Simulation summary

| compound | symmetry | method | result |
|---|---|---|---|
| PbPa2MoO8 | Cmmm | DFT-r2SCAN | energy above the convex hull 168 meV/atom; E<sub>coh</sub> per atom 6.51 eV atom⁻¹; density 8.26 g/cm³; spin-orbit-corrected formation energy per atom -2.835 eV atom⁻¹ |
| KCuP<sub>2</sub>Se<sub>5</sub> | P2<sub>1</sub>/c, monoclinic | r²SCAN+rVV10 | energy above the convex hull 0.0 meV/atom; E<sub>coh</sub> per atom 3.29 eV atom⁻¹; density 4.06 g/cm³ |